First-principles data

compound & case & functional & length of the breaking O-C bond in the transition state [Å] & TS imaginary mode frequency with a frozen slab (absolute value) [cm-1] & net Bader charge of the adsorbate at the transition state [e] & ΔZPE‡ (forward) [eV] \\
\hline
the reaction HCOOH* → CHOH* + O* on Ru(0001) precovered with 1.9 (MeCp) per nm² & 1.59 nm² cell & rev-vdW-DF2 & 1.81 & 297 & -0.74 & -0.02 \\